First-principles data

[hybrid DFT (HSE06)] hexagonal La₂O₃ (P3̄m1), Er(La) (remark: this charge state isn't settled): closest erbium–oxygen distance, charge state -2 = 2.18 Å, displacement of Er from the lattice site in charge state -2 = 0.12 Å
[DFT (r2SCAN)] cubic In2O3, Er on In's site, on the 24d site with 6 O neighbours at a mean 2.19 Å: closest erbium–oxygen distance, charge state 0 = 2.18 Å, displacement of Er from the lattice site in charge state 0 = 0.00 Å
[DD-RSH-CAM] PbZrO₃ (Pbam), Er(Zr) (remark: this charge state isn't settled): closest erbium–oxygen distance, charge state +2 = 2.20 Å, displacement of Er from the lattice site in charge state +2 = 0.07 Å, closest erbium–oxygen distance, charge state +1 = 2.17 Å, displacement of Er from the lattice site in charge state +1 = 0.04 Å, closest erbium–oxygen distance, charge state -1 = 2.14 Å, displacement of Er from the lattice site in charge state -1 = 0.05 Å
[hybrid DFT (HSE06)] HfO₂ (P4₂/nmc), Er(Hf) (remark: this charge state isn't settled): closest erbium–oxygen distance, charge state +1 = 2.16 Å, displacement of Er from the lattice site in charge state +1 = 0.09 Å, closest erbium–oxygen distance, charge state -1 = 2.22 Å, displacement of Er from the lattice site in charge state -1 = 0.00 Å
[DFT (r2SCAN)] ordered inverse spinel Zn₂SnO₄ (P4₁22), Er(Zn), at the 4c position, 4 × O at ⟨d⟩ = 1.99 Å: closest erbium–oxygen distance, charge state +1 = 2.08 Å, displacement of Er from the lattice site in charge state +1 = 0.01 Å